r²SCAN gives AlNbO4 (P21212) a lattice constant a of 4.495 Å, a lattice constant b of 4.947 Å, a lattice constant c of 5.488 Å, a density of 5.004 g/cm³ and a mean distance to the nearest neighbour of 1.918 Å.

WC gives V3Zn6Al2Ga (C2/m) (at 8 GPa) a density of states within about 0.4 eV of the Fermi level of 0.378 states/eV per atom.

HSE06 predicts that HfFeGa₅ (P4/mmm) has a volume of 15.8 Å³/atom.

r²SCAN gives ZrRh₂Cu (Fm3̄m) (lattice parameters set to NbRh₂Cu values) a calculated band gap of 0.00 eV.

PBEsol gives MgLiCuSnS₄ (I4̄) (+2% isotropic strain within the (001) plane) a calculated smallest direct gap of 0.867 eV.

PBEsol predicts that Ti₄Rh (R3̄m) has a volume of 15.4 Å³/atom.

r²SCAN predicts that AgIn (Cmcm) has a density of 8.815 g/cm³, a mean distance to the nearest neighbour of 2.848 Å, a lattice constant a of 3.439 Å, a lattice constant b of 10.76 Å, a lattice constant c of 4.536 Å and a mean distance from the In site to its 7 nearest neighbours of 2.972 Å.

PBEsol gives MgZrCo (Cmcm) (remark: without LO-TO splitting) a highest zone-center phonon frequency of 279 cm-1.

PBEsol predicts that strontium orthostannate (P2₁/m) has a lowest optical phonon at the zone centre (negative if imaginary) of -69.98 cm⁻¹, a mean electronic relative permittivity of 3.490 and a long-wavelength refractive index (mean over directions) of 1.868.

PBEsol predicts that GeSi3 (P3m1) (at 2 GPa) (remark: doubtful: two programs disagree under PBEsol) has a lattice thermal conductivity along the c axis at 300 K of 47.68 W/(m K). As measured, Si0.75Ge0.25 (alloy, amorphous) has a thermal conductivity of 0.76 W/(m K) (film, differential 3-omega).

PBEsol gives ordered Mg₀.₅Hg₀.₅S (R3m) a calculated band gap of 0.70 eV.

optPBE-vdW predicts that AuLaO₂ (R3̄m) has a lowest optical phonon at the zone centre (negative if imaginary) of 79.80 cm⁻¹.

TASK gives Zn₃PI₃ (Pm) a calculated smallest direct gap of 3.451 eV.

r2SCAN+rVV10 gives silver lanthanum molybdate (I4̄) a volume of 13.7 Å³/atom.

HSE06 predicts that Li5GaO4 (P2/m) (on the lattice of Li5InO4) has a calculated smallest direct gap of 4.784 eV.

WC gives Pb2AlTaO6 (Fm-3m) a formation energy of -2.26 eV/atom.